Calculations on cyclo[CCHCHCH(O)CHCH]* → cyclo[CCCHCH(O)CHCH]* + H* on Mo(110) with rev-vdW-DF2 yield a C-H distance in the transition state (breaking bond) of 1.50 Å, a magnitude of the transition state's imaginary frequency (rigid slab) of 993 cm-1, a net Bader charge on the adsorbate in the transition state of -2.12 e and a zero-point correction to the forward barrier of -0.12 eV. Calculations on cyclo[C(CH2CH3)CCHCHCH]* + O* → cyclo[C(CHCH3)CCHCHCH]* + OH* on Ru(10-15) with rev-vdW-DF2 yield a C-H distance in the transition state (breaking bond) of 1.56 Å, a H-O distance in the transition state (forming bond) of 1.38 Å, a magnitude of the transition state's imaginary frequency (rigid slab) of 1522 cm-1, a net Bader charge on the adsorbate in the transition state of -1.46 e and a zero-point correction to the forward barrier of -0.16 eV.